Calculated properties

Task: estimate the DFT-r2SCAN result for a Zn atom (bonded to 4 O; 3.06 Å from the defect) at interstitial H (charge +1; as a hydroxyl; nearest metals Ga at 2.4 Å, Ga at 2.4 Å, Zn at 2.4 Å, Ga at 2.8 Å and Zn at 3.1 Å) in amorphous In-Ga-Zn-O (In:Ga:Zn = 1:4:1) (remark: such values missed their lab check; a learned potential made the glass).
Answer: C_Q(⁶⁷Zn) 18.2 MHz and EFG asymmetry parameter η 0.62

Q: What does r²SCAN with semicore states give for a Zn atom (bonded to 4 O at 1.92 to 2.21 Å) in a-Ga-Zn-O (cation ratio Ga:Zn = 1:2) (quenched structure 3, no defects) (remark: such values missed their lab check; a learned potential made the glass)?
A: The C_Q(⁶⁷Zn) is 29.4 MHz.

Task: estimate the HSE06 on r²SCAN geometries result for a Zn atom (bonded to 5 O; 3.88 Å from the defect) at an O vacancy (charge 0; the missing O was bonded to 4 Zn; nearest metals Zn at 1.4 Å, Zn at 1.6 Å, Zn at 1.7 Å, Zn at 2.3 Å and Zn at 3.1 Å) in amorphous In-Zn oxide (In:Zn = 1:2) (remark: such values missed their lab check; a learned potential made the glass).
Answer: C_Q(⁶⁷Zn) -11.0 MHz

Q: What does DFT-r2SCAN give for a Zn atom (bonded to 4 O; 3.61 Å from the defect) at interstitial H (charge -1; as a hydroxyl; nearest metals Zn at 2.5 Å, Ga at 2.5 Å, Zn at 2.5 Å, Ga at 2.7 Å and Zn at 3.0 Å) in amorphous In-Ga-Zn-O (In:Ga:Zn = 1:3:6) (remark: such values missed their lab check; a learned potential made the glass; metals trap two of the electrons, and in HSE06 such forms are almost never as stable as charge +1; includes a lasting rearrangement of the glass)?
A: The C_Q(⁶⁷Zn) is -20.7 MHz and the EFG asymmetry parameter η is 0.49.

Task: estimate the DFT-r2SCAN result for a Zn atom (bonded to 4 O; 4.00 Å from the defect) at interstitial H (charge -1; as a hydroxyl; nearest metals Ga at 2.5 Å, Ga at 2.7 Å, Ga at 3.1 Å, Ga at 3.3 Å and Ga at 3.3 Å) in a-Ga-Zn-O (cation ratio Ga:Zn = 2:1) (remark: such values missed their lab check; a learned potential made the glass; metals trap two of the electrons; includes a lasting rearrangement of the glass).
Answer: C_Q(⁶⁷Zn) -17.7 MHz and EFG asymmetry parameter η 0.70

Q: What does HSE06 on r²SCAN geometries give for a Zn atom (with a share of the trapped electrons; neighbours O at 2.03, 2.10 and 2.16 Å; nearest metal Ga at 2.45 Å; 1.16 Å from the defect) at an O vacancy (charge 0; the missing O was bonded to 1 Ga and 3 Zn; nearest metals Zn at 1.2 Å, Ga at 1.4 Å, Zn at 3.0 Å, Zn at 3.2 Å and Ga at 3.2 Å) in amorphous In-Ga-Zn-O (In:Ga:Zn = 1:3:2) (remark: such values missed their lab check; a learned potential made the glass; includes a lasting rearrangement of the glass)?
A: The C_Q(⁶⁷Zn) is -25.0 MHz and the EFG asymmetry parameter η is 0.62.

Q: What does r²SCAN with semicore states give for a Zn atom (bonded to 5 O at 1.93 to 2.27 Å) in a-Ga-Zn-O (cation ratio Ga:Zn = 1:5) (quenched structure 6, no defects) (remark: such values missed their lab check; a learned potential made the glass)?
A: The C_Q(⁶⁷Zn) is -25.5 MHz.

Task: estimate the HSE06 on r²SCAN geometries result for a Zn atom (neighbours O at 1.91, 1.93 and 2.05 Å; H at 1.70 Å; nearest metal Zn at 2.52 Å; 1.7 Å from the defect) at an O vacancy holding one H (charge +1; as H on metal; the missing O was bonded to 1 In and 3 Zn; nearest metals Zn at 1.9 Å, Zn at 2.3 Å, Zn at 2.5 Å, In at 2.8 Å and Zn at 3.8 Å) in amorphous In-Ga-Zn-O (In:Ga:Zn = 2:1:2) (remark: such values missed their lab check; a learned potential made the glass; the sign means little, as η is near 1).
Answer: C_Q(⁶⁷Zn) -21.1 MHz and EFG asymmetry parameter η 0.95